Simulation summary

| Formula | Space group | Functional | Result |
|---|---|---|---|
| ZrIrPb | P-62m, No. 189 | PBEsol | lowest optical phonon at the zone centre (negative if imaginary) 49.16 cm⁻¹ |
| Cu10AlSn | P-62m | MACE-MPA-0 (machine-learned potential) | shear modulus (Hill average) 42.14 GPa; Young's modulus (Hill average) 113.7 GPa; elastic constant C11 184.0 GPa; elastic constant C12 115.1 GPa; elastic constant C13 79.15 GPa; elastic constant C33 214.1 GPa |
| FeWCl7 | P1, No. 1 | TPSSh | calculated band gap 0.40 eV |
| WMo2O8 | P-3m1, No. 164 | rev-vdW-DF2 | reflectance at 589 nm 17.91 %; refractive index at 589 nm 1.055; extinction coefficient at 589 nm 0.958; refractive index at 193 nm 1.735; extinction coefficient at 193 nm 1.019 |